| Compound | Case | Functional | Remark | Result |
|---|---|---|---|---|
| clean Pt(111) | Cl atom (in Cl3Ti; bonded to Ti) of the adsorbed product of the step TiCl4 → TiCl3* + Cl*, adsorbed at a surface density of 0.94 × 10¹⁴ per cm² | r2SCAN ΔSCF on r2SCAN+rVV10 geometries | not checked against measurements; the program warned about the relaxation's electronic state; the product may have lower forms | ΔBE(Cl 2p3/2) vs. Cl bonded to Ti in TiCl4(g) (adsorbate-free surface work function Φ added) -2.26 eV; Cl 2p3/2 BE shift, initial-state part (adsorbate-free surface WF added, reference: Cl bonded to Ti in gas-phase TiCl4) -0.17 eV; electronic relaxation part of the work-function-corrected chlorine 2p3/2 XPS shift vs. Cl attached to Ti in TiCl4 vapour (Φ of the adsorbate-free surface added) -2.09 eV |
| dehydrated a-SiO2 (strained, exposed Si sites, 1.4 free OH nm⁻²) | Cl atom (in Cl5Ta; bonded to Ta; Cl-Ta 2.26 Å) of reacted TaCl5 (inserted into a surface Si-O bond), adsorbed at a surface density of 0.69 × 10¹⁴ per cm² | HSE06 ΔSCF on r2SCAN+rVV10 geometries | not checked against measurements; one small patch, and a learned potential made the glass; the surface is metastable, as it has a lower form; other products may be lower | ΔBE Cl 2p3/2 vs. gaseous TaCl5 reference averaged over 5 Cl atoms bonded to Ta -0.67 eV |
| Ru(0001)-p(2×2)-O (θ = 1/4, hcp sites) | Cl atom (in Cl4W; bonded to W, and to 2 Ru of the surface; Cl-W 2.75 Å, Cl-surface Ru 2.52 Å) of reacted WCl6 (split into Cl4W (on O and Ru) and 2 × Cl (on Ru)), adsorbed at a surface density of 0.99 × 10¹⁴ per cm² | r2SCAN ΔSCF on r2SCAN+rVV10 geometries | not checked against measurements; other products may be lower | ΔBE(Cl 2p3/2) vs. Cl bonded to W in WCl6(g) (adsorbate-free surface work function Φ added) -2.05 eV; Cl 2p3/2 BE shift, initial-state part (adsorbate-free surface WF added, reference: Cl bonded to W in gas-phase WCl6) 0.24 eV; electronic relaxation part of the work-function-corrected chlorine 2p3/2 XPS shift vs. Cl attached to W in WCl6 vapour (Φ of the adsorbate-free surface added) -2.29 eV |
| clean W(110) | Cl atom (bonded to Si, and to W of the surface; one of 4 alike) of intact adsorbed Si2Cl6, adsorbed at a surface density of 0.88 × 10¹⁴ per cm² | r2SCAN ΔSCF on r2SCAN+rVV10 geometries | not checked against measurements; at best metastable, as a reacted form is lower | ΔBE(Cl 2p3/2) vs. Cl bonded to Si in Si2Cl6(g) (adsorbate-free surface work function Φ added) -1.01 eV; Cl 2p3/2 BE shift, initial-state part (adsorbate-free surface WF added, reference: Cl bonded to Si in gas-phase Si2Cl6) 1.63 eV; electronic relaxation part of the work-function-corrected chlorine 2p3/2 XPS shift vs. Cl attached to Si in Si2Cl6 vapour (Φ of the adsorbate-free surface added) -2.64 eV |
| clean Rh(111) | Cl atom (in Cl3MoO; bonded to Mo, and to 2 Rh of the surface) of the adsorbed product of the step MoOCl4 → MoOCl3* + Cl*, adsorbed at a surface density of 1.01 × 10¹⁴ per cm² | PBEsol ΔSCF on r2SCAN+rVV10 geometries | not checked against measurements; the product may have lower forms | ΔBE(Cl 2p3/2) vs. Cl bonded to Mo in MoOCl4(g) (adsorbate-free surface work function Φ added) -1.84 eV |
| bare TiN(100) | Cl atom (bonded to Ti of the surface; one of 2 alike) of reacted WCl6 (split into Cl4W (on N and Ti) and 2 × Cl (on Ti)), coverage 0.86 per nm² | RPBE ΔSCF on r2SCAN+rVV10 geometries | not checked against measurements; other products may be lower | ΔBE(Cl 2p3/2) vs. Cl bonded to W in WCl6(g) (adsorbate-free surface work function Φ added) -5.14 eV |
| clean (010) face of orthorhombic NiSi (Pnma, shortest axis b) | Cl atom (in Cl3Nb; bonded to Nb, and to Si of the surface; Cl-Nb 2.54 Å, Cl-surface Si 2.28 Å) of reacted NbCl5 (split into Cl3Nb (on Ni and Si), Cl (on Si) and Cl (on Ni and Si)), adsorbed at a surface density of 0.89 × 10¹⁴ per cm² | r2SCAN ΔSCF on r2SCAN+rVV10 geometries | not checked against measurements; the thin slab distorts; the surface is metastable, as it has a lower form; other products may be lower | ΔE_B(Cl 2p3/2) + Φ(adsorbate-free surface), relative to the average over 5 Cl bonded to Nb in gaseous NbCl5 -2.24 eV; initial-state part of the Cl 2p3/2 shift (relative to Cl bonded to Nb in gaseous NbCl5, a mean over 5 such atoms, after adding the adsorbate-free surface's work function) 0.07 eV; final-state (screening) part of the Cl 2p3/2 shift (relative to Cl bonded to Nb in gaseous NbCl5, a mean over 5 such atoms, after adding the adsorbate-free surface's work function) -2.31 eV |
| bare GaAs(110) | Cl atom (bonded to B; Cl-B 1.80 Å) of intact adsorbed BCl3, coverage 0.74 per nm² | r2SCAN ΔSCF on r2SCAN+rVV10 geometries | not checked against measurements | Cl 2p3/2 BE shift (reference: Cl attached to B in BCl3 vapor) -2.75 eV; initial-state contribution to the Cl 2p3/2 core-level shift relative to Cl bonded to B in gas-phase BCl3 -0.87 eV; final-state contribution to the Cl 2p3/2 core-level shift relative to Cl bonded to B in gas-phase BCl3 -1.88 eV |